1. CaSnGeO5 in P-1: r²SCAN ρ_calc 5.06 g/cm^3, cohesive energy per atom 5.23 eV atom⁻¹
2. rosiaite-type PbSb2O6: an optimally tuned hybrid (PBE-based, with a spin-orbit correction) calculated Eg,dir − Eg,fund (OT hybrid functional) 0.40 eV
3. Ca2SnO4 in Pbam, no. 55, temperature: 300, grain: 20, mass of: Sn, mass: 195.1: Boltzmann equation in r²SCAN, with Sn's mass set to 195.1 off-diagonal share of the phonon thermal conductivity at room temperature from r2SCAN Boltzmann transport with one atomic species assigned a different mass 3.07 %, 4-phonon to total scattering rate ratio τ_4ph⁻¹/τ_tot⁻¹ for heat-carrying modes with one element's mass rescaled (phonon BTE, r2SCAN, 300 K) 5.2 %, κ-weighted median phonon MFP at room temperature with mass substitution on one element (Boltzmann transport, r2SCAN meta-GGA) 38.0 nm, a-axis lattice thermal conductivity κ_lat at room temperature with mass substitution on one element (r2SCAN, phonon BTE) 8.02 W m⁻¹ K⁻¹, b-direction κph at room temperature from the Peierls–Boltzmann equation at the r²SCAN level, with one element assigned a different atomic mass 7.79 W m⁻¹ K⁻¹, κph ∥ c (300 K, phonon BTE, DFT-r2SCAN, modified mass for one element) 16.86 W m⁻¹ K⁻¹
4. Sr2Ni3Ge5 in Ibam, no. 72: r²SCAN r2SCAN plasma frequency 3.59 eV, 300 K resistivity of 8-nm-wide square nanowires calculated with the r²SCAN functional 55.2 μΩ·cm, Ziman resistivity ρe-ph at T = 77 K (r²SCAN) 7.12 μΩ·cm, Drude scattering time τ at room temperature 9.7 fs, r2SCAN relative temperature coefficient of the electron-phonon resistivity, d(ln ρ)/dT, at room temperature 0.354 % per K, ratio of the largest to the smallest principal resistivity calculated with r2SCAN 1.26
5. Ba2Rh2Sn in C2/c, no. 15: r²SCAN+rVV10 ΔEf -0.51 eV atom⁻¹
6. RuTaO4 in I41md, no. 109: r²SCAN shear modulus 100 GPa, elastic modulus (E) 264 GPa
7. YbMg2Bi2 in P-3m1: r²SCAN Λ50 at room temperature (phonon BTE, r2SCAN) 21.2 nm, proportion of heat-carrying phonon scattering due to four-phonon interactions in an r2SCAN BTE calculation at room temperature 25.1 %
8. Ti4As3 in I-43d: optB86b-vdW ρ_calc 6.21 g/cm^3, E_hull (compound itself excluded from the hull) 12 meV/atom, N(EF) 0.86 per eV per atom
9. V4O5(PO4)2 in P1, no. 1: Meep, on r²SCAN+U with the gap of HSE06 extinction ratio of the wire grid at 365 nm 4.8 dB, transmission of the wire grid at 365 nm 85 %
10. FeNiAs4 in P21/c: r²SCAN ΔEf -0.20 eV atom⁻¹
11. Ti5CuGa3 in P63/mcm, no. 193: GGA-PBEsol ΔEf -0.40 eV atom⁻¹
12. Sr5Nb2O10 in Cmc21: r²SCANh calculated smallest valence-to-conduction band separation at the same k-point 4.17 eV, calculated SOC-corrected band gap 4.14 eV, ρ_calc 4.99 g/cm^3, E_hull (compound itself excluded from the hull) 54 meV/atom
13. Sc4ZrN5 in Immm: r²SCAN with the coupling to phonons γ (r2SCAN) 4.17 mJ/(mol K²)
14. CuNbO3F in P-1, no. 2: r²SCAN+U with independent particles and r²SCAN+U's gap, at long wavelengths zero-frequency birefringence at the independent-particle level 0.283, independent-particle refractive index in the long-wavelength limit 2.13
15. BeZnGe2As4 in I-4, (101) surface: r²SCAN specific surface energy 0.81 J/m2
16. In2TeSe in P-6m2, no. 187: r²SCAN net magnetic moment μ 0.00 Bohr magnetons per atom
17. ThB4O8 in C2/c, no. 15: HSE phonon thermal conductivity in the direction of highest conductivity at room temperature from HSE06 Boltzmann transport calculations 12.31 W m⁻¹ K⁻¹, HSE06 isotope effect P = κ_pure/κ_nat − 1 on the lattice thermal conductivity at room temperature 1.25 %
18. LaRuSi2 in P21/m, no. 11: r²SCAN ρ_calc 6.43 g/cm^3, E_hull (compound itself excluded from the hull) -25 meV/atom, cohesive energy per atom 5.77 eV atom⁻¹, N(EF) 0.42 per eV per atom
19. NiGe(BO3)2 in R-3, no. 148: r²SCAN+U (remark: the magnetic order is undecided) largest local moment 1.74 Bohr magnetons, volume magnetization μ0M 0.27 T, min(E_non-FM) − EFM 0.0 meV per magnetic atom
20. KAu4Ga4 in P42/nmc, no. 137: r²SCAN+rVV10 ΔEf -0.27 eV atom⁻¹
21. corundum-type Mg4Nb2O9, temperature: 300, mass of: Nb, mass: 50.9: Boltzmann equation in the hybrid HSE06, with Nb's mass set to 50.9 average lattice thermal conductivity at room temperature from the Boltzmann transport equation (HSE06, mass of one element changed) 7.85 W m⁻¹ K⁻¹, largest eigenvalue of the κl tensor at room temperature (Peierls–Boltzmann equation, HSE06, mass of one species rescaled) 8.11 W m⁻¹ K⁻¹, lattice thermal conductivity along the least conductive direction at room temperature (BTE, HSE06, atomic mass of one element changed) 7.71 W m⁻¹ K⁻¹, lattice thermal conductivity anisotropy ratio κ_max/κ_min at room temperature (BTE, HSE06, one element's mass changed) 1.05, average isotopically pure lattice thermal conductivity at room temperature (BTE, HSE06, atomic mass of one element changed) 7.93 W m⁻¹ K⁻¹, average fractional linewidth Γ/ω at room temperature from the HSE06 phonon BTE with a fictitious mass for one atomic species 1.77 %
22. Fe3Ge2 in P-6m2, no. 187: r²SCAN volume 13.8 Å³/atom
23. ScPt2In in Fm-3m, no. 225: r²SCAN volume 17.5 Å³/atom
24. TbZnAl in P63/mmc, no. 194, (11-24) face: r²SCAN specific surface energy 1.30 J/m2
25. Fe5B2 in C2/c, no. 15, (201) face: r²SCAN+rVV10 specific surface energy 3.10 J/m2
26. CdZn4Se5 in I-4m2, no. 119: Boltzmann equation in r²SCAN ratio of coherence conductivity κc to total lattice thermal conductivity κL at room temperature (BTE with the r2SCAN functional) 1.82 %, anisotropy factor κ_lat(max)/κ_lat(min) at room temperature from the BTE with the r2SCAN meta-GGA 1.62, 300 K lattice thermal conductivity (LTC) in the lowest-κ direction from r2SCAN Boltzmann transport calculations 5.32 W m⁻¹ K⁻¹, mean relative phonon linewidth at room temperature (BTE, r2SCAN) 1.32 %, average κL at room temperature (BTE, r2SCAN) 7.51 W m⁻¹ K⁻¹
27. ferroelectric orthorhombic ZrO2: r²SCAN, quasi-harmonic to first order r2SCAN-calculated average linear thermal expansivity at room temperature 7.1 10⁻⁶/K, mean linear CTE (300–1000 K, r2SCAN) 8.4 10⁻⁶/K, thermodynamic Gruneisen parameter γth at room temperature from the r2SCAN meta-GGA 1.56, isochoric temperature derivative of pressure at room temperature from r2SCAN 4.26 MPa/K, axial thermal expansivity along a at room temperature from r²SCAN 8.8 10⁻⁶/K, linear thermal expansion coefficient along the b axis at room temperature (r2SCAN) 5.8 10⁻⁶/K; vs experimental value: ZrO2 (monoclinic, P21/c): linear thermal expansion coefficient = 8 10⁻⁶/K (approximate); ZrO2 (phase not stated): linear thermal expansion coefficient = 10.5 10⁻⁶/K (engineering ceramic)
28. BaSb2O6 in Cmcm, no. 63: r²SCAN ΔEf -2.03 eV atom⁻¹
29. Y3Co3Ga8 in Immm, no. 71, (012) face: r²SCAN electron work function 3.67 eV
30. NaLuO2 in R-3m, no. 166: r²SCAN ρ_calc 7.28 g/cm^3, E_hull (compound itself excluded from the hull) -141 meV/atom, cohesive energy per atom 5.81 eV atom⁻¹
31. Hg2ZnTe3 in Cc: HSE calculated smallest valence-to-conduction band separation at the same k-point 0.59 eV
32. Nb2CuAl3 in P4332, no. 212: r²SCAN Ep,mid/Ep,max of the three principal plasma energies 1, fraction of incident solar radiation absorbed by a flat surface 45 %, visible light transmission (VLT) at 10 nm film thickness 21 %, plasmonic quality factor −ε1/ε2 at 633 nm 0.00, power reflection coefficient at 633 nm 52 %, polarization contrast in reflectance at 633 nm 0 points